Q: What does r2SCAN meta-GGA give for AgAlS2 (space group P3m1, No. 156) (-0.5% biaxial strain in the (10-10) plane)?
A: The energy relative to the unstrained structure is 0.505 meV per atom and the mean in-plane stress (negative in compression) is -0.887 GPa.

Task: estimate the MACE-MPA-0 (machine-learned potential) result for ordered Si0.5Sn0.5 (space group R-3m, No. 166) (+1% uniaxial strain along [0001], other dimensions held).
Answer: energy relative to the unstrained structure 1.037 meV per atom and longitudinal stress in uniaxial tension (+) or compression (−) 1.218 GPa